Computed values

| Formula | Space group | System | Method | Remark | Result |
|---|---|---|---|---|---|
| Ru(0001), with a quarter layer of O in hcp hollows (2×2) | - | C atom (bonded to 3 H and C) of intact adsorbed EtOH, coverage 0.99 per nm² | RPBE ΔSCF on r2SCAN+rVV10 geometries | the hole is probably overscreened in this small cell | C 1s BE (vs. EF, one-point calibration to experiment) 285.15 eV |
| cubic rubidium hexabromoantimonate(IV) | Fm-3m | r2SCAN structure | r2SCAN + SOC | without dispersion, so weakly bound layers or chains may lie too far apart | ballistic-limit conductance per cross-sectional area, current crossing the (001) plane 0.102 ×10¹⁵ S/m²; ballistic-limit conductance per cross-sectional area, current crossing the (110) plane 0.117 ×10¹⁵ S/m²; ballistic-limit conductance per cross-sectional area, current crossing the (111) plane 0.122 ×10¹⁵ S/m² |
| reaction Rh(cod)(Cp)* → Rh(cyclo[CCH2CH2CHCHCH2CH2CH])(Cp)* + H* on Rh(211) | - | cod: 1,5-cyclooctadiene | r2SCAN+rVV10//rev-vdW-DF2 | the same calculation in rev-vdW-DF2 missed its lab check; the slab's lower magnetic state isn't used | reaction barrier measured from the adsorbed reactant 0.33 eV; transition-state level on the energy profile, with the gas-phase reactant as zero -3.44 eV |
| gaseous Ru(C4H6)⁺ | - | doublet, cation of: (butadiene)ruthenium | ωB97X-D3(BJ) | - | zero point energy (ZPE) 2.428 eV |
| acetylacetone (enol) adsorbed on hydroxylated monoclinic HfO2(-111), with 2.3 terminal OH, 2.3 bridging OH and 2.3 H2O per nm² | - | coverage 0.76 per nm², reacted: split into C5H7O2 (on Hf) and H (on O), 1 O-H bond opened | r2SCAN+rVV10 | not checked against measurements; other products may be lower | reaction energy for chemisorption from the gas, with reaction at the surface (negative = exothermic) -1.47 eV |
| amorphous In-Zn mixed oxide with a molar In-to-Zn ratio of 1:5 | - | O atom (bonded to 2 In and 1 Zn; 3.09 Å from the defect) at an O vacancy (charge 0; the missing O was bonded to 3 In and 2 Zn; nearest metals In at 1.5 Å, Zn at 2.2 Å, Zn at 2.3 Å, In at 2.6 Å and In at 2.6 Å) | LAK on r2SCAN geometries | such values missed their lab check; a learned potential made the glass; the sign means little, as η is near 1 | ¹⁷O QCC (C_Q) 4.54 MHz |
| SiClI adsorbed on Si-terminated ZrSi2(021) (axes c < a < b) | - | - | rev-vdW-DF2 | this method missed its lab check | formation energy ΔEf with respect to gaseous HCl, SiH4, HI and H2 -2.58 eV |
| a-Si3N4 with an areal density of 4.3 per nm² for NH2 and 4.3 per nm² for NH | - | (cyclopentadienyl)tris(dimethylamido)hafnium adsorbed on a full inhibitor layer of benzotriazole (bound by benzotriazole + NH2* → C6H4N3* + NH3; 3.4 per nm²), 1.16 nm² cell | transition-state theory on ωB97M-V//r2SCAN+rVV10 | not checked against measurements; one patch of a glass that a learned potential made; the slab has a lower form; with estimated vibrations | Arrhenius desorption activation energy of the intact molecule at 250 °C 0.75 eV; log10 of the rate constant for non-dissociative desorption in s⁻¹ at 150 °C 10.2; log10 of the rate constant for non-dissociative desorption in s⁻¹ at 250 °C 11.9; log10 of the rate constant for non-dissociative desorption in s⁻¹ at 350 °C 13.0 |
| amorphous TiO2 with 4.1 OH per nm² | - | reaction O-H* + HfCp2Cl2 → O-Hf(C5H5)Cl2* + CpH (with further changes of bonds; HfCp2Cl2 = dichlorobis(cyclopentadienyl)hafnium), 1.46 nm² cell, gas at 10 Pa | transition-state theory on rev-vdW-DF2//r2SCAN+rVV10 | this method missed its lab check on sticking probabilities; one patch of a glass that a learned potential made; other bonds change too; with estimated vibrations | lg(r_net / s⁻¹) per site, competing pathways excluded, T = 150 °C 2.5; lg(r_net / s⁻¹) per site, competing pathways excluded, T = 250 °C 1.6; lg(r_net / s⁻¹) per site, competing pathways excluded, T = 350 °C 0.9; lg(r_net / s⁻¹) per site, competing pathways excluded, T = 450 °C 0.5 |
| Pt(CO)2* decomposition to Pt(CO)* + CO* on an Si-terminated PtSi(011) slab with axes labelled so that b < a < c | - | - | rev-vdW-DF2 | this method missed its lab check | reaction barrier measured from the adsorbed reactant 0.62 eV |
| 4H-carborundum | P63mc | Fe_Si defect, 4H polytype, charge +2, spin 1, on the hexagonal site of Si, about C3v symmetry, nucleus: Si with 4 C at 1.87 to 1.93 Å, 3.11 Å from the atom with the most spin, mean of 3 alike | r2SCAN on HSE06 geometries | may be spin-contaminated; the isotropic part lacks core polarization | isotropic hyperfine constant a(²⁹Si) -7.11 MHz; silicon-29 dipolar hyperfine coupling constant (A∥ − A_iso)/2 -1.39 MHz |
| clean (110)-oriented RuAl surface | - | I atom (bonded to Ti, and to 2 Ru of the surface; one of 3 alike) of intact adsorbed TiI4, coverage 1.00 per nm² | RPBE ΔSCF on r2SCAN+rVV10 geometries | its lab check passed, but had no case like this; partly dissociated, with a bond stretched by over 18%; at best metastable, as a reacted form is lower | I 3d5/2 BE (vs. EF, one-point calibration to experiment) 620.00 eV |
| Ru(0001)/NiAl(110) contact with hcp Ru below and CsCl-type NiAl above | - | listed from the bottom up, matched at 13:7 surface cells, strained by up to 1.1%, close-packed rows parallel | LAK + Landauer transport | the same calculation in r2SCAN missed its lab check on sharp joins of pure metals; an idealized interface | area-normalized resistance 1.30 fΩ m²; mean reflection coefficient for electrons arriving from the bottom Ru layer 71.7 %; average reflection probability of electrons arriving from the overlying NiAl 53.0 %; areal Landauer conductance 0.4811 ×10¹⁵ S/m² |
| an isolated pair of neutral Sc and Se atoms | - | lowest electronic state found | scalar-relativistic r2SCAN | - | HOMO energy at 0.25 Å -4.33 eV; HOMO energy at 0.3 Å -3.90 eV; HOMO energy at 0.35 Å -3.64 eV; HOMO energy at 0.4 Å -4.02 eV; HOMO energy at 0.45 Å -4.98 eV; HOMO energy at 0.5 Å -4.31 eV |
| gas-phase dissociative ionization e⁻ + GaMe(NH2)2 → GaMe(NH2)⁺ + NH2 + 2 e⁻ | - | - | ωB97M-V//ωB97X-D3(BJ) | not checked against measurements | 0 K thermochemical limit for the reaction 10.11 eV |
| ion-pair production in the gas phase (e + SbH2(SH) → SbH2⁺ + SH⁻ + e) | - | - | PBE0-D3(BJ)//ωB97X-D3(BJ) | not checked against measurements | 0 K thermochemical limit for the reaction 9.07 eV |